BaCu2O2 (space group I41/amd); PBE0; calculated direct band gap: 3.32 eV; calculated fundamental gap including spin–orbit effects: 3.28 eV; density ρ: 5.92 g cm⁻³; decomposition energy (negative if stable): -50 meV atom⁻¹
VTaO₄ (space group I4₁md, no. 109); hybrid DFT (HSE06); calculated direct band gap: 2.81 eV; calculated fundamental gap including spin–orbit effects: 2.77 eV
MgSb₂Te₄ (space group R3̄m, no. 166); hybrid DFT (HSE06); calculated direct band gap: 0.95 eV
Li2SnSiS4 (space group I-42m); hybrid DFT (HSE06); calculated direct band gap: 2.58 eV
TlTaTeO6 (space group P312); hybrid DFT (HSE06); calculated direct band gap: 2.49 eV
MgBa₂O₃ (space group C2/c, no. 15); hybrid DFT (HSE06); calculated direct band gap: 5.08 eV
Ho₂O₂Se (space group P3̄m1, no. 164); HSE06+D3 (remark: 4f levels left out); calculated direct band gap: 3.35 eV
rhombohedral ULu₆O₁₂; hybrid DFT (HSE06); calculated direct band gap: 3.65 eV
InAgSeS (space group I2₁2₁2₁, no. 24); hybrid DFT (HSE06); calculated direct band gap: 1.25 eV; calculated fundamental gap including spin–orbit effects: 1.23 eV; density ρ: 5.24 g cm⁻³; decomposition energy (negative if stable): 4 meV atom⁻¹
HfAg₂Tl₂Te₄ (space group C222, no. 21); hybrid DFT (HSE06); calculated direct band gap: 2.12 eV; density ρ: 7.10 g cm⁻³; decomposition energy (negative if stable): 21 meV atom⁻¹
CuGa5S8 (space group P-42m); hybrid DFT (HSE06); calculated direct band gap: 2.37 eV
double perovskite TaLa₂LiO₆; hybrid DFT (HSE06); calculated direct band gap: 5.67 eV; density ρ: 7.19 g cm⁻³; decomposition energy (negative if stable): 9 meV atom⁻¹
MgHg2Te3 (space group Imm2); hybrid DFT (HSE06); calculated direct band gap: 1.00 eV; calculated fundamental gap including spin–orbit effects: 0.72 eV
HgBeSi₂P₄ (space group I4̄, no. 82); r²SCANh; calculated direct band gap: 2.22 eV; calculated fundamental gap including spin–orbit effects: 1.90 eV; density ρ: 4.31 g cm⁻³; decomposition energy (negative if stable): 36 meV atom⁻¹
Bi₄Se₃S₃ (space group Pmc2₁, no. 26); hybrid DFT (HSE06); calculated direct band gap: 1.68 eV
Cu₃Mo₂O₁₀H₂ (space group P1̄, no. 2); r²SCAN+U; calculated direct band gap: 2.22 eV
Sr₆YScB₆O₁₈ (space group R3̄, no. 148); hybrid DFT (HSE06); calculated direct band gap: 6.61 eV; calculated fundamental gap including spin–orbit effects: 6.55 eV
cubic indium germanate; hybrid DFT (HSE06); calculated direct band gap: 3.12 eV; calculated fundamental gap including spin–orbit effects: 3.09 eV; vs lab value: In2Ge2O7 (C2/m): band gap = 4.43 eV
scheelite-type holmium arsenate; hybrid DFT (HSE06) (remark: 4f levels left out); calculated direct band gap: 6.10 eV
HfBa₂O₄ (space group I4/mmm, no. 139); r²SCAN0; calculated direct band gap: 6.03 eV; density ρ: 7.42 g cm⁻³; decomposition energy (negative if stable): -10 meV atom⁻¹
TiCu₃CsSe₄ (space group P2, no. 3); hybrid DFT (HSE06); calculated direct band gap: 2.33 eV
YLiS₂ (space group R3̄m, no. 166); hybrid DFT (HSE06); calculated direct band gap: 4.01 eV
InSiSe₃ (space group P3̄1m, no. 162); hybrid DFT (HSE06); calculated direct band gap: 2.05 eV
stannite HgCu₂GeS₄; DFT (r2SCAN); calculated direct band gap: 0.31 eV; vs lab value: HgCu2GeS4 (high-temperature orthorhombic, Pmn21): band gap = 1.6 eV